DFT results

Q: What does r2SCAN on r2SCAN+rVV10 geometries give for a C atom (bonded to 3 H and C) of intact adsorbed EtOH on hydroxylated m-HfO2(-111) with terminal and bridging OH coverages of 2.3 and 2.3 nm⁻² (coverage 0.76 per nm²)?
A: The initial-state Bader charge of C (no core hole) is 0.01 e, the QTAIM charge of C in the presence of the core hole, including the hole's charge is -1.12 e and the increase in the adsorbate's Bader electron population with the core hole (an overestimate of the charge transfer) is 0.09.

Task: estimate the PBEsol on r2SCAN+rVV10 geometries result for TiO2 (anatase, 12 f.u.) with 2 of the Ti sites occupied by Dy and 1 of the O sites vacant (lowest arrangement found, stress-free, space group P1, the ideal anatase cell's axes a ≤ b) (remark: this method missed its lab check; the anatase cell is partly reconstructed).
Answer: optical relative permittivity parallel to a 6.00, high-frequency relative permittivity ε∞ in the b direction 5.74 and optical-frequency dielectric constant for E ∥ c 6.01

Q: What does r2SCAN+rVV10 give for a free-standing (100) film of 8 cation layers cut from tetragonal (P42/nmc) Hf0.5Zr0.5O2 (indexed on a 3.6 × 3.6 × 5.2 Å cell, Hf and Zr in alternate planes, 2×1 cell, bare) (remark: not checked against measurements; it may have no barrier to the lower form; only metastable; the k-mesh can miss a band edge)?
A: The ionization potential (IP) at the face with the higher vacuum level is 7.04 eV, the IP (surface with the lower vacuum level) is 5.54 eV, the electron affinity Eea of the termination with the higher vacuum energy is 4.10 eV, the electron affinity (E_vac − EC), lower-E_vac surface is 2.60 eV and the theoretical bandgap (counting any surface states) is 2.94 eV.

Q: What does r2SCAN + spin-orbit coupling give for IrO2 (space group P4_2/mnm, tetragonal) (remark: not checked against measurements)?
A: The λep is 0.186, the transport electron-phonon coupling constant λtr along a is 0.196, the transport electron-phonon coupling constant λtr along c is 0.190 and the logarithmically averaged phonon energy ħω_log is 48.4 meV.

Q: What does r2SCAN-D4//ωB97X-D3(BJ) give for the gas-phase ion-pair formation e⁻ + i-C3F7 → CF3CCF3⁺ (rearranged) + F⁻ + e⁻ (parent molecule: heptafluoroisopropyl radical) (remark: not checked against measurements)?
A: The minimum energy thermochemically required for the reaction at 0 K is 9.83 eV.

Q: What does transition-state theory on r2SCAN+rVV10 give for a single Ru adatom on Pd_1ML/Ru(0001) (pseudomorphic) (remark: not checked against measurements; the added element's arrangement is assumed)?
A: The hopping rate per path in the easiest direction at 25 °C is 3.3e+10 s⁻¹ and the hopping rate per path in the easiest direction at 100 °C is 7.5e+10 s⁻¹.

Task: estimate the LDA on rescaled PBEsol geometries result for B-steps, running along a close-packed direction with triangular microfacets, on the (111) surface of Cu (space group Fm-3m, cubic) (unreconstructed, one layer high, from the vicinal (553) surface with terraces 9.5 Å wide) (remark: the same calculation in r2SCAN+rVV10 missed its lab check).
Answer: step energy per repeat unit along the edge 325 meV and step formation energy β per unit length 130.3 meV/Å

Q: What does ωB97M-V/C-PCM//B3LYP-D4 give for the aqueous cleavage of the Si-O bond of SiF2-O in the ring SiF2O(SiH2O)3 (a cluster model of SiO2) by HF with H3O⁺ (3 further explicit waters, etchant at 1 mol/L, its parts already together, associative path) (remark: this method missed its lab check; the change with temperature is unreliable)?
A: The log10 of the Eyring rate constant per bond (s⁻¹) at 80 °C and 1 M preassociated etchant is 0.2.

Task: estimate the B2GP-PLYP-D3(BJ)//ωB97X-D3(BJ) result for the gas-phase dissociative ionization e⁻ + SnMe3(CH2SiMe3) → SnMe2(CH2SiMe3)⁺ + CH3 + 2 e⁻ (remark: not checked against measurements).
Answer: minimum energy thermochemically required for the reaction at 0 K 8.87 eV

Task: estimate the harmonic transition-state theory on r2SCAN+rVV10//rev-vdW-DF2 result for *SiBr2N(CH3)2 → *SiBrN(CH3)2 + *Br on t-WSi2(112) (tetragonal phase, Si-terminated) (remark: the same calculation in rev-vdW-DF2 missed its lab check on barriers).
Answer: 200 °C forward rate constant, log10(k/s⁻¹) 11.2, 300 °C forward rate constant, log10(k/s⁻¹) 11.5, 400 °C forward rate constant, log10(k/s⁻¹) 11.6 and log10 of the site-normalized backward rate constant in s⁻¹ at unit coverages, 300 °C 9.1

Task: estimate the HSE result for gallium-site chromium in monoclinic Ga2O3 (charge 0, spin 3/2, on the Ga site with 6 O at a mean 2.00 Å, about Cs symmetry, nucleus: Ga with 6 O at 1.94 to 2.08 Å, 3.08 Å from the atom with the most spin, mean of 2 alike) (remark: the isotropic part lacks core polarization).
Answer: ⁶⁹Ga principal hyperfine coupling constant (smallest in magnitude) 14.8 MHz, gallium-69 hyperfine parameter along the principal axis of second-strongest coupling 14.8 MHz and gallium-69 hyperfine parameter along the principal axis of strongest coupling 17.4 MHz

Task: estimate the ωB97M(2)//PBE0-D3(BJ) result for the gas-phase reaction Cd(OiPr)2 → Cd(OH)(OiPr) + propene (remark: not checked against measurements).
Answer: reaction enthalpy at 298 K 62.6 kJ/mol